Calculated properties

| formula | case | functional | remark | result |
|---|---|---|---|---|
| amorphous Ga-Zn-O with Ga:Zn = 1:5 | O atom (bonded to 3 Zn; 3.13 Å from the defect) at interstitial H (charge -1; as H on metal; nearest metals Ga at 1.6 Å, Zn at 2.0 Å, Zn at 2.8 Å, Zn at 2.9 Å and Zn at 3.1 Å) | LAK on r2SCAN geometries | such values missed their lab check; a learned potential made the glass; usually not the lowest form at this charge; includes a lasting rearrangement of the glass | quadrupole coupling C_Q of ¹⁷O 4.09 MHz |
| single V atom on freestanding pristine monolayer 1H-MoS2 | at the saddle point for penetration through the sheet | r2SCAN+rVV10 | - | deformation energy of the sheet 5.53 eV |
| β-Si3N4 | interstitial carbon (C_{i}), charge -1, Cs symmetry, atom: the defect's C, with 1 N and 3 Si as neighbours | PBEsol at r2SCAN's lattice | - | single-atom (Einstein) wavenumber (stiffest axis, with all other atoms held) 884 cm-1 |
| gas-phase reaction Ti(NHEt)(NMe2)3 → Ti(NH2)(NMe2)3 + C2H4 | - | transition-state theory on ωB97M(2)//PBE0-D3(BJ) | not checked against measurements | log10 of the high-pressure rate constant in s⁻¹ (200 °C) -17.3; log10 of the high-pressure rate constant in s⁻¹ (300 °C) -12.0; log10 of the high-pressure rate constant in s⁻¹ (400 °C) -8.2 |
| isolated neutral Kr–Tc atom pair | lowest of the calculated electronic states | scalar-relativistic r2SCAN | - | energy of the next electron configuration found above the lowest (0.3 Å apart) 0.81 eV; energy of the next electron configuration found above the lowest (0.5 Å apart) 0.20 eV; energy of the next electron configuration found above the lowest (0.7 Å apart) 0.83 eV; energy of the next electron configuration found above the lowest (0.8 Å apart) 0.01 eV; energy of the next electron configuration found above the lowest (0.9 Å apart) 0.15 eV; energy of the next electron configuration found above the lowest (1 Å apart) 0.16 eV |
| N vacancy in a stack of amorphous HfO2 sandwiched between TiN(001) electrodes, with an excess of 5.2 O per nm² | electrode side of interface 1, 4.3 Å from the interface, 6 Ti neighbours, 8.6×10¹³ /cm² | PBEsol | one site in one model; includes another atom's leaving its site; includes a wider rearrangement of the stack; not checked against measurements | formation energy at the electrode's Fermi level (against N2 molecules) 2.24 eV |
| Sb-doped 3C-SiC (F-43m, 7.6×10²⁰ cm⁻³, 1.56% of C sites substituted) | periodically doped with neutral impurities, r2SCAN cell parameters from before doping, excluding SOC | TASK on r2SCAN geometries | not checked against measurements | Fermi level above the conduction band edge (undoped host with as many electrons in rigid bands) 0.450 eV; density of states at the Fermi level (undoped host with as many electrons in rigid bands) 2.7e+21 per eV per cm³ |
| F_O in low-density a-InGaZnO4 (5.24 g/cm³) | O site, d(Ga–O) = 1.84, 1.84 Å and d(Zn–O) = 2.04 Å in the defect-free cell | HSE06 | a learned potential made the glass; not checked against measurements; one site in one model | reaction energy of filling the O vacancy (negative if favourable) (from ½F2, charge 0 when empty and +1 when filled, Fermi level at the conduction band minimum) -3.72 eV; reaction energy of filling the O vacancy (negative if favourable) (from ½F2, charge +2 when empty and +1 when filled, Fermi level at the conduction band minimum) -4.68 eV |